LDA gives the (11-20) surface of HgZn2S3 in P3m1 (7.8 Å film) an electron affinity χ of 4.05 eV.
PET-OMat-S (machine-learned potential) gives Al2AuPt in P21/c, no. 14 a bulk modulus B of 118 GPa.
r2SCAN gives WSi2C3 in Imm2 a formation energy of 0.21 eV/atom.
r2SCAN predicts that K2RbI3 in Immm, no. 71 has a mean atomic volume of 46.7 Å³/atom.
PBEsol predicts that the Al4GaPt (110) surface in I41/amd, no. 141 (10.5 Å thick) has a WF of 4.54 eV.
r2SCAN gives the InAuMgCa (110) surface in C2/m, no. 12 (4.1 Å thick) a WF of 2.98 eV.
MS1 gives the Ag3Au2 (001) surface in C2/m, no. 12 (9.1 Å thick) a WF of 4.27 eV.
PBEsol predicts that a neutral C interstitial in TaFePt14 in P4/mmm (32-atom cell) has a largest atomic shift in the host crystal of 0.085 angstrom.
PBEsol predicts that a neutral In vacancy (site 3 of 4) in ScIn4AlN6 in C2 (36-atom cell, from the pure elements) has an energy of formation of 6.19 eV.
PBEsol predicts that a neutral Zr monovacancy (V_Zr) (next to 3 C and 3 N) in ZrHfCN in P3m1, no. 156 (32-atom supercell) has a DOS near E_F (about ±0.4 eV) of 0.327 states/eV per atom.
LDA gives Y4Si3GeO14 in P21, no. 4 (remark: doubtful: it includes the strain energy of another functional's geometry) a formation energy of -3.46 eV/atom.
r²SCAN+rVV10 predicts that the AlNi7 (100) surface in I4/mmm, no. 139 (7.0 Å thick) (remark: doubtful: it includes the strain energy of another functional's geometry) has a γ_surf of 2.83 J/m^2.